Simulation summary

compound & space group & case & functional & remark & result \\
\hline
HfO2 & Pca21 & C on O's site next to a vacancy of O, charge -1, spin 1/2, on the O site with 3 Hf at a mean 2.10 Å and the O site with 4 Hf at a mean 2.18 Å, about C1 symmetry, nucleus: Hf with 5 O at 2.09 to 2.22 Å and 1 C at 2.10 Å, 3.91 Å from the atom with the most spin & DD-PBE0 on HSE06 geometries & this charge is never the stable one; the electron may be partly the host's own & net spin on the atom (in its Voronoi cell) 0.136 electrons \\
Ce-doped antipolar orthorhombic Pbca HfO2 with 6.25% of the cation sites occupied by Ce & - & epitaxial constraint: polar phase (111), biaxial strain -1%, orientation of lowest energy for this phase, 1 SQS, Hf30Ce2O64 & r²SCAN+rVV10 & - & mean Bader charge of Ce 2.41 e; mean Bader charge of Hf 2.73 e; mean Bader charge of O -1.35 e \\
reaction Al(N(CH3)2)* → Al* + N(CH3)2* on Al-terminated γ-TiAl(110) & - & - & r²SCAN+rVV10//rev-vdW-DF2 & this method puts whole depositions too far uphill; the slab's lower magnetic state isn't used & reaction energy (each species adsorbed separately) 0.55 eV \\
reaction Mo((CH3)3CN)2(N(CH3)2)2* + H* → Mo((CH3)3CN)2(N(CH3)2)* + HN(CH3)2* on Mo(110) precovered with 9.1 H per nm² & - & slab cell with a surface area of 1.75 nm² & harmonic transition-state theory on r²SCAN+rVV10//rev-vdW-DF2 & the same calculation in rev-vdW-DF2 missed its lab check on clean surfaces' barriers; the barrier may be too low, as DFT didn't follow the whole path; DFT didn't follow the whole path; may be too fast, as any rise to the separated fragments isn't counted & log10 of the forward rate constant in s⁻¹ (200 °C, per site at unit coverages) -2.7; log10 of the forward rate constant in s⁻¹ (300 °C, per site at unit coverages) 0.2; log10 of the forward rate constant in s⁻¹ (400 °C, per site at unit coverages) 2.2 \\
amorphous Ga-Zn-O with Ga:Zn = 2:1 & - & Zn atom (bonded to 4 O; 3.62 Å from the defect) at an O vacancy holding one H (charge +1; as H on metal; the missing O was bonded to 2 Ga and 1 Zn; nearest metals Ga at 1.8 Å, Zn at 2.0 Å, Ga at 2.5 Å, Zn at 3.1 Å and Ga at 3.3 Å) & r2SCAN & not checked against measurements; a learned potential made the glass; without the cell's charged background, about 0.2 eV higher per unit of positive charge; with the core hole its sign may differ & initial-state Zn 1s binding-energy shift (relative to its element's mean in the defect-free film) 0.22 eV; initial-state Zn 1s binding-energy shift (relative to the same atom without the defect) 0.00 eV \\
encounter complex in the gas-phase protolytic reaction of ZrF4 with HCOOH yielding Zr(HCOO)F3 and HF & - & spin-zero state & ωB97X-D3(BJ) & - & H-F distance (bond that the reaction forms) 1.64 Å; H-F Mayer bond order (bond that the reaction forms) 0.10 \\
diamond-cubic Ge & Fd-3m & Si on Ge's site next to interstitial H, at the measured lattice, charge +1, C3v symmetry, local vibrational mode: the highest of 4, an asymmetric Si-H-Ge stretch & RPBE & rough, as the stretch pulls hard on its neighbours & harmonic wavenumber (64-site cell, one k-point) 1923 cm-1 \\
the gas-phase dissociative ionization e⁻ + AlMeI → AlMe⁺ + I + 2 e⁻ & - & - & ωB97M-V//ωB97X-D3(BJ) & not checked against measurements & thermochemical threshold energy at 0 K 9.71 eV \\